Simulation summary

Within GGA-PBEsol, the band of the Si-O stretch of OH bonded to Si (mixed with the bend of OH bonded to Ge; motion of the slab's own bonds; 4 modes per cell) at the reacting site before the step Ge-O-H* + Hf(NMe2)4 → Ge-O-Hf(NMe2)3* + HNMe2 (earlier: GeCl4 binds at O-H and loses Cl as HCl, then H2O replaces the grafted group's Cl with OH, releasing HCl (three times)) on α-cristobalite SiO₂(101) surface with 4.9 single silanol groups per nm² (computational cell 1.6 nm² in area) is found to have an average bond length for the stretching mode of 1.636 Å.